DFT results

* gas-phase dissociation WOF4(NHMe2) → WF4(NHMe2) + O: PBE0-D3(BJ)//ωB97X-D3(BJ) (remark: not checked against measurements) bond dissociation energy (BDE) at 0 K 7.08 eV
* gas-phase dissociation BMe(NH2) → BMe + NH2: ωB97M-V//ωB97X-D3(BJ) (remark: not checked against measurements) bond dissociation energy (BDE) at 0 K 4.49 eV
* gas-phase dissociation triazole → C2H2N3 (SMILES C1=NC=N[N]1) + H, parent molecule: 1,2,4-triazole: r²SCAN-D4//ωB97X-D3(BJ) (remark: not checked against measurements) bond dissociation energy (BDE) at 0 K 4.55 eV
* the gas-phase dissociation Rh(Me-amd)(C2H4) → Rh(Me-amd) + C2H4, Me-amd: N,N'-dimethylacetamidinato: ωB97M-V//ωB97X-D3(BJ) (remark: not checked against measurements; a ground state's spin is unsure) bond dissociation energy (BDE) at 0 K 1.86 eV
* gas-phase dissociation GaHMeCl → GaHCl + CH3: ωB97M-V//ωB97X-D3(BJ) (remark: not checked against measurements) bond dissociation energy (BDE) at 0 K 3.20 eV
* the gas-phase dissociation SiHMeCl2 → SiMeCl2 + H: B2GP-PLYP-D3(BJ)//ωB97X-D3(BJ) (remark: not checked against measurements) bond dissociation energy (BDE) at 0 K 3.83 eV
* the gas-phase dissociation RuI2(CO)2 → RuI2(CO) + CO: r²SCAN-D4//ωB97X-D3(BJ) (remark: not checked against measurements) bond dissociation energy (BDE) at 0 K 2.05 eV
* the gas-phase dissociation InH2 → InH + H: CCSD(T)//ωB97X-D3(BJ) (remark: not checked against measurements) bond dissociation energy (BDE) at 0 K 1.36 eV
* splitting of LuS(g) into atomic lutetium and atomic sulfur: r²SCAN-D4//ωB97X-D3(BJ) (remark: not checked against measurements; includes a large, rough spin-orbit shift; an atom's spin-orbit lowering may be too small) bond dissociation energy (BDE) at 0 K 5.45 eV
* gas-phase dissociation SiCl2(NCMe) → SiCl(NCMe) + Cl, NCMe: acetonitrile: PBE0-D3(BJ)//ωB97X-D3(BJ) (remark: not checked against measurements) bond dissociation energy (BDE) at 0 K 3.95 eV
* gas-phase dissociation Ti(OMe)3(SMe) → Ti(OMe)2(SMe) + OCH3: PBE0-D3(BJ)//ωB97X-D3(BJ) (remark: not checked against measurements) bond dissociation energy (BDE) at 0 K 3.91 eV
* gas-phase dissociation InH2(OMe) → InH2 + OCH3: r²SCAN-D4//ωB97X-D3(BJ) (remark: not checked against measurements) bond dissociation energy (BDE) at 0 K 3.11 eV
* the gas-phase dissociation OsF5 → OsF4 + F: ωB97M-V//ωB97X-D3(BJ) (remark: not checked against measurements; a ground state's spin is unsure) bond dissociation energy (BDE) at 0 K 3.11 eV
* vapor-phase elimination of atomic Cl from CoCl(CO)3 to give Co(CO)3: ωB97M-V//ωB97X-D3(BJ) (remark: not checked against measurements; a ground state's spin is unsure) bond dissociation energy (BDE) at 0 K 3.63 eV
* unimolecular gas-phase decomposition of SiCl3(OSiH3) to SiCl3 + SiH3O: r²SCAN-D4//ωB97X-D3(BJ) (remark: not checked against measurements) bond dissociation energy (BDE) at 0 K 5.43 eV
* gas-phase dissociation HfCl3(dmp) → HfCl3 + dmp, dmp: 3-dimethylaminopropyl: r²SCAN-D4//ωB97X-D3(BJ) (remark: not checked against measurements) bond dissociation energy (BDE) at 0 K 3.88 eV
* vapor-phase elimination of atomic Cl from ZnCl(OSiH3) to give Zn(OSiH3): ωB97M-V//ωB97X-D3(BJ) (remark: not checked against measurements) bond dissociation energy (BDE) at 0 K 4.48 eV
* vapor-phase elimination of atomic F from AlF(OH)2 to give Al(OH)2: r²SCAN-D4//ωB97X-D3(BJ) (remark: not checked against measurements) bond dissociation energy (BDE) at 0 K 6.58 eV
* gas-phase dissociation ZnMe(nPr) → ZnMe + nPr: CCSD(T)//ωB97X-D3(BJ) (remark: not checked against measurements) bond dissociation energy (BDE) at 0 K 3.06 eV
* gas-phase dissociation Co(allyl)(CO)3 → Co(CO)3 + allyl: B2GP-PLYP-D3(BJ)//ωB97X-D3(BJ) (remark: not checked against measurements; the double hybrid and the other functionals disagree; spin-contaminated) bond dissociation energy (BDE) at 0 K 4.20 eV
* bond scission in a free Bi(SH) molecule yielding Bi and SH: r²SCAN-D4//ωB97X-D3(BJ) (remark: not checked against measurements) bond dissociation energy (BDE) at 0 K 2.31 eV
* gas-phase dissociation HfMe2 → HfMe + CH3: B2GP-PLYP-D3(BJ)//ωB97X-D3(BJ) (remark: not checked against measurements; the spin-orbit correction may lower a closed shell slightly too much) bond dissociation energy (BDE) at 0 K 3.02 eV
* gas-phase dissociation Si(allyl)Me3 → Si(allyl)Me2 + CH3: CCSD(T)//ωB97X-D3(BJ) (remark: not checked against measurements) bond dissociation energy (BDE) at 0 K 3.90 eV
* the gas-phase dissociation MoCl3(NCMe) → MoCl2(NCMe) + Cl, NCMe: acetonitrile: PBE0-D3(BJ)//ωB97X-D3(BJ) (remark: not checked against measurements) bond dissociation energy (BDE) at 0 K 2.97 eV